tetragonal MgTi5Mn4 [P4/mmm]; r2SCAN meta-GGA; electrons per atom (filled shells, Ti 3d) 3.0; band centre from the Fermi level (filled shells, Ti 3d) -1.76 eV; electrons per atom (filled shells, Mn 3d) 6.0; band centre from the Fermi level (filled shells, Mn 3d) -1.77 eV
C13H10F3N3O2 [P-1]; r²SCAN+rVV10; electrons per atom (filled shells, N 2p) 3.4; band centre from the valence band top (filled shells, N 2p) -4.49 eV; electrons per atom (filled shells, F 2p) 5.2; band centre from the valence band top (filled shells, F 2p) -6.23 eV
triclinic C17H38N4O3 [P1]; r²SCAN+rVV10; electrons per atom (filled shells, C 2p) 2.9; band centre from the valence band top (filled shells, C 2p) -5.50 eV; electrons per atom (filled shells, H 1s) 0.7; band centre from the valence band top (filled shells, H 1s) -5.56 eV; electrons per atom (filled shells, O 2p) 4.8; band centre from the valence band top (filled shells, O 2p) -3.82 eV
Ba3Fe2Ta6O21 [C2/c]; r²SCAN+U; electrons per atom (filled shells, Ba 5p) 5.9; band centre from the valence band top (filled shells, Ba 5p) -10.70 eV; electrons per atom (filled shells, Fe 3d) 5.6; band centre from the valence band top (filled shells, Fe 3d) -5.52 eV; electrons per atom (filled shells, Ta 5d) 2.3; band centre from the valence band top (filled shells, Ta 5d) -3.87 eV
rhombohedral La2Rh3As [R-3m]; r2SCAN meta-GGA; electrons per atom (filled shells, As 4s) 1.5; band centre from the Fermi level (filled shells, As 4s) -12.10 eV; electrons per atom (filled shells, As 4p) 3.5; band centre from the Fermi level (filled shells, As 4p) -4.45 eV
triclinic C17H14Cl2O4 [P-1]; r²SCAN+rVV10; electrons per atom (filled shells, C 2p) 2.7; band centre from the valence band top (filled shells, C 2p) -4.44 eV; electrons per atom (filled shells, H 1s) 0.7; band centre from the valence band top (filled shells, H 1s) -5.21 eV; electrons per atom (filled shells, O 2p) 4.4; band centre from the valence band top (filled shells, O 2p) -4.71 eV
monoclinic Cs2BaPbBr6 [P21/c]; r²SCAN+rVV10; electrons per atom (filled shells, Pb 6p) 1.4; electrons per atom (filled shells, Br 4p) 5.7; band centre from the valence band top (filled shells, Br 4p) -1.24 eV
Zn4B6O12Te [I-43m]; r2SCAN meta-GGA; electrons per atom (filled shells, Te 5s) 1.8; band centre from the valence band top (filled shells, Te 5s) -10.04 eV; electrons per atom (filled shells, Te 5p) 5.1; band centre from the valence band top (filled shells, Te 5p) -0.98 eV
monoclinic Ta2RhSi2 [C2/m]; r2SCAN meta-GGA; electrons per atom (filled shells, Ta 5d) 4.1; band centre from the Fermi level (filled shells, Ta 5d) -2.84 eV; electrons per atom (filled shells, Rh 4d) 8.4; band centre from the Fermi level (filled shells, Rh 4d) -3.75 eV; electrons per atom (filled shells, Si 3p) 2.9; band centre from the Fermi level (filled shells, Si 3p) -4.59 eV
orthorhombic SrPd5Ag7 [Imm2]; r2SCAN meta-GGA; electrons per atom (filled shells, Pd 4d) 9.5; band centre from the Fermi level (filled shells, Pd 4d) -2.33 eV; electrons per atom (filled shells, Ag 4d) 9.9; band centre from the Fermi level (filled shells, Ag 4d) -4.54 eV
tetragonal LaCuSi3 [I4mm]; r2SCAN meta-GGA; electrons per atom (filled shells, Si 3p) 2.8; band centre from the Fermi level (filled shells, Si 3p) -4.11 eV
Sc4Ni3Pt2 [C2/m]; r2SCAN meta-GGA; electrons per atom (filled shells, Sc 3d) 1.9; band centre from the Fermi level (filled shells, Sc 3d) -2.50 eV; electrons per atom (filled shells, Ni 3d) 8.9; band centre from the Fermi level (filled shells, Ni 3d) -1.97 eV; electrons per atom (filled shells, Pt 5d) 9.0; band centre from the Fermi level (filled shells, Pt 5d) -4.01 eV
monoclinic Sc6PdGa3 [P21/m]; r2SCAN meta-GGA; electrons per atom (filled shells, Sc 3d) 1.8; band centre from the Fermi level (filled shells, Sc 3d) -1.60 eV; electrons per atom (filled shells, Pd 4d) 9.2; band centre from the Fermi level (filled shells, Pd 4d) -3.68 eV; electrons per atom (filled shells, Ga 4s) 1.3; band centre from the Fermi level (filled shells, Ga 4s) -6.50 eV
monoclinic YNi2Sn2 [C2/m]; r2SCAN meta-GGA; electrons per atom (filled shells, Sn 5p) 3.0; band centre from the Fermi level (filled shells, Sn 5p) -3.25 eV
SrIrIn3Ga [Pmma]; r2SCAN meta-GGA; electrons per atom (filled shells, Ir 5d) 8.1; band centre from the Fermi level (filled shells, Ir 5d) -2.76 eV; electrons per atom (filled shells, In 5s) 1.2; band centre from the Fermi level (filled shells, In 5s) -5.52 eV; electrons per atom (filled shells, In 5p) 2.2; band centre from the Fermi level (filled shells, In 5p) -2.83 eV
tetragonal La5Sn2As [I4/mcm]; r2SCAN meta-GGA; electrons per atom (filled shells, La 5d) 2.2; band centre from the Fermi level (filled shells, La 5d) -1.59 eV; electrons per atom (filled shells, La 4f) 0.1; band centre from the Fermi level (filled shells, La 4f) -1.30 eV; electrons per atom (filled shells, Sn 5s) 1.3; band centre from the Fermi level (filled shells, Sn 5s) -7.23 eV